compound; system; method; remark; change in formation energy at a hydrostatic volume change of -1.5% (charge 0) [meV]; change in formation energy at a hydrostatic volume change of +1.5% (charge 0) [meV]; change in formation energy at -2% biaxial strain in the (001) plane (charge 0) [meV]; change in formation energy at +2% biaxial strain in the (001) plane (charge 0) [meV]; change in formation energy at -1% strain under uniaxial stress along [100] in the most favourable orientation (charge 0) [meV]; change in formation energy at +1% strain under uniaxial stress along [100] in the most favourable orientation (charge 0) [meV]
4H-silicon carbide; O-Al pair (O_i–Al_Si), minimum-energy configuration at every charge state; HSE; not checked against measurements; 286; -278; 535; -612; 65; -145